Simulation summary

At the SCAN+rVV10 level, tetragonal Ga$_{2}$At$_{3}$ [I4$_{1}$/amd, #141] (+1.5% (110) biaxial strain) (remark: doubtful) shows a density of states within about 0.2 eV of the Fermi energy of 0.117 states/eV per atom.
At the MS2 level, Ca2Zn2Al [Immm] (remark: doubtful: it includes the strain energy of another functional's geometry) shows a ΔE$_{f}$ of -0.25 eV/atom.